Simulation summary

- zinc-blende Si0.5Ge0.5: GFN1-xTB (tight binding) me* 0.31 mₑ
- BiSb3SeTe5 in No. 160, ε = +1.5% along [001], all other strain components zero: PBE+D3(BJ) (remark: doubtful: the gap is so narrow that the bands may be inverted) me* 0.23 mₑ
- WSeTe, free-standing 2D crystal, under an in-plane biaxial strain of +2%: rev-vdW-DF2 me* 0.34 mₑ
- Ga4Cl7 in No. 166: DFT-LDA me* 0.70 mₑ
- Li2ZrWO6 in No. 83: DFT (PBE) (remark: doubtful) me* 0.65 mₑ
- CdSc2O4 in Fd-3m: DFT-LDA me* 0.35 mₑ
- La2BiAl3O9 in No. 164: DFT (PBE) (remark: doubtful) me* 0.46 mₑ
- ordered Na0.5Li0.5SbF6 in No. 166, ε_biax = +1.6% in the (10-10) plane: RPBE me* 1.16 mₑ